DFT results

We ran DFT (PBE) on the (110) face of cubic TiC (7.7 Å slab) and found that its theoretical VBM–CBM gap is 0.00 eV. We ran optB86b-vdW on the (10-10) face of L11 NiCu (space group R-3m) (5.8 Å slab) and found that its magnetization M is 0.20 Bohr magnetons per atom. When the (100) face of Hf2Pd (space group I4/mmm) (9.8 Å slab) is calculated with DFT (PBE) (remark: doubtful: it includes the strain energy of another functional's geometry), the γ_surf is 2.02 J m-2. When the (010) face of TiPdSi2 (space group P21/m) (5.3 Å slab) is calculated with BLYP, the density of electronic states g(E) within roughly 0.2 eV on either side of the Fermi level is 0.643 states/eV per atom. When the (10-10) face of ordered Sc0.5Ga0.5N (space group R-3m) (5.4 Å slab) is calculated with SCAN (remark: doubtful: the cells may differ in a second way, such as a distortion that only some of them made, so their differences needn't come from the stated change), the ionization energy is 3.72 eV. We ran MACE-MPA-0+D3(BJ) (machine-learned potential) on Cd2PCl (space group P3m1) and found that its V/N is 27.2 Å³/atom. We ran DFT (LDA) on WMo3SeSTe6 (space group Pm) and found that its hole effective mass (harmonic mean over directions) is 1.592 m_e. When VNbO4 (space group P-421m) is calculated with CHGNet 0.3.0 (machine-learned potential), the V/N is 11.6 Å³/atom.